Computed values

## Pt3BiSb2 (Cmcm), (010) facet
RPBE results
hydrogen adsorption energy calculated with the RPBE functional: 0.04 eV

## Zr3Si2As4 (Pnma)
RPBE results
remark: −0.54 eV on another face
hydrogen adsorption energy calculated with the RPBE functional: -0.23 eV

## Co3IrGe3Sb6Se3 (R-3), (02-21) facet
RPBE results
hydrogen adsorption energy calculated with the RPBE functional: -0.14 eV

## RuRh4Pd2 (R-3m), (0001) facet
RPBE results
hydrogen adsorption energy calculated with the RPBE functional: -0.23 eV

## SrCoGe3 (I4mm), (100) facet
RPBE results
hydrogen adsorption energy calculated with the RPBE functional: -0.19 eV

## NiAs-type cobalt arsenide, (10-11) facet, slab: large
RPBE results
hydrogen adsorption energy calculated with the RPBE functional: 0.26 eV
sulfur adsorption energy calculated with the RPBE functional: 0.04 eV
DFT-RPBE ΔΔE_ads(H − S): 0.21 eV

## MgTi6TaN8 (Fm-3m), (100) surface, slab: large
RPBE results
hydrogen adsorption energy calculated with the RPBE functional: 0.01 eV

## Mg5Ni2ZnSb2Te4 (R3m)
RPBE results
hydrogen adsorption energy calculated with the RPBE functional: -0.28 eV

## Ni4Ga4Sn (P4/nmm), (001) surface, slab: large
RPBE results
hydrogen adsorption energy calculated with the RPBE functional: -0.02 eV

## B20 CoGe (P213), (110) surface, slab: large
RPBE results
hydrogen adsorption energy calculated with the RPBE functional: -0.09 eV
sulfur adsorption energy calculated with the RPBE functional: -0.97 eV
DFT-RPBE ΔΔE_ads(H − S): 0.88 eV

## Cu9Hg4Be3Ge4Te20 (I-4), (001) facet
RPBE results
hydrogen adsorption energy calculated with the RPBE functional: 0.82 eV
CO adsorption energy (RPBE): -0.45 eV
ΔE_H* − ΔE_CO* from RPBE: 1.27 eV

## Fe3Co4Ni16B6 (F-43m), (111) facet
RPBE results
hydrogen adsorption energy calculated with the RPBE functional: -0.46 eV
OH adsorption energy (RPBE): -0.27 eV
ΔE_H* − ΔE_OH* from RPBE: -0.20 eV

## Zr33PdAu11C30 (P3), (0001) facet
RPBE results
hydrogen adsorption energy calculated with the RPBE functional: 0.02 eV
OH adsorption energy (RPBE): 1.05 eV
ΔE_H* − ΔE_OH* from RPBE: -1.03 eV

## TaGaSi (Cmcm), (131) facet
RPBE results
hydrogen adsorption energy calculated with the RPBE functional: -0.14 eV

## V3Ni9Cu4 (P2_1/m), (001) facet, slab: large
RPBE results
hydrogen adsorption energy calculated with the RPBE functional: -0.26 eV
sulfur adsorption energy calculated with the RPBE functional: -0.99 eV
DFT-RPBE ΔΔE_ads(H − S): 0.73 eV

## Fe2CoNiAs8 (P-1), (001) facet, slab: large
RPBE results
hydrogen adsorption energy calculated with the RPBE functional: -0.02 eV
oxygen adsorption energy calculated with the RPBE functional: 1.08 eV
DFT-RPBE ΔΔE_ads(H − O): -1.10 eV

## WZnGa2 (I4/mmm), (112) facet, slab: large
RPBE results
hydrogen adsorption energy calculated with the RPBE functional: -0.62 eV

## Mn4SnBi3 (P6_3/mmc), (11-20) facet
RPBE results
hydrogen adsorption energy calculated with the RPBE functional: -0.30 eV

## ordered NiGe0.5Si0.5 (Pmn2_1), (111) facet, slab: large
RPBE results
hydrogen adsorption energy calculated with the RPBE functional: -0.46 eV
sulfur adsorption energy calculated with the RPBE functional: -1.09 eV
DFT-RPBE ΔΔE_ads(H − S): 0.63 eV

## ScGe2VSe6 (F222), (001) facet
RPBE results
remark: relaxed again to an a axis 11% longer than its try's
hydrogen adsorption energy calculated with the RPBE functional: 0.10 eV
OH adsorption energy (RPBE): 0.02 eV
ΔE_H* − ΔE_OH* from RPBE: 0.08 eV

## Pd6Ge2Te (P-62m), (10-11) facet
RPBE results
hydrogen adsorption energy calculated with the RPBE functional: -0.07 eV

## Ta7WGe16 (P222), (311) surface
RPBE results
hydrogen adsorption energy calculated with the RPBE functional: -0.33 eV
nitrogen adsorption energy calculated with the RPBE functional: -0.22 eV
DFT-RPBE ΔΔE_ads(H − N): -0.11 eV

## Pd3Be2P (P4/mmm), (001) facet
RPBE results
hydrogen adsorption energy calculated with the RPBE functional: -0.14 eV
sulfur adsorption energy calculated with the RPBE functional: -0.36 eV
DFT-RPBE ΔΔE_ads(H − S): 0.22 eV

## Sc5Se5S3 (P2_1), (001) facet
RPBE results
hydrogen adsorption energy calculated with the RPBE functional: 0.30 eV
OH adsorption energy (RPBE): 0.02 eV
ΔE_H* − ΔE_OH* from RPBE: 0.28 eV

## Ni8Ir (I4/mmm), (301) facet
RPBE results
hydrogen adsorption energy calculated with the RPBE functional: -0.43 eV
oxygen adsorption energy calculated with the RPBE functional: 0.33 eV
DFT-RPBE ΔΔE_ads(H − O): -0.76 eV

## cobalt diselenide (CoSe2) (Pbcn), (111) facet, slab: large
RPBE results
hydrogen adsorption energy calculated with the RPBE functional: -0.04 eV

## La2Nd4SiTe5 (P-3m1), (01-14) facet
RPBE results
hydrogen adsorption energy calculated with the RPBE functional: -0.22 eV

## CoRhGe2 (P2_1), (10-1) facet
RPBE results
hydrogen adsorption energy calculated with the RPBE functional: 0.01 eV
sulfur adsorption energy calculated with the RPBE functional: -0.85 eV
DFT-RPBE ΔΔE_ads(H − S): 0.87 eV

## dicobalt phosphide (Co2P) (Fm-3m), (111) facet
RPBE results
hydrogen adsorption energy calculated with the RPBE functional: 0.24 eV
OH adsorption energy (RPBE): 0.28 eV
ΔE_H* − ΔE_OH* from RPBE: -0.04 eV

## MgHf3N4 (I4/mmm), (100) facet
RPBE results
hydrogen adsorption energy calculated with the RPBE functional: -0.18 eV

## Zr4N5 (I4/m), (310) surface, slab: large
RPBE results
hydrogen adsorption energy calculated with the RPBE functional: -0.39 eV

## MgZn2O3 (P31m), (10-10) facet
RPBE results
hydrogen adsorption energy calculated with the RPBE functional: 0.54 eV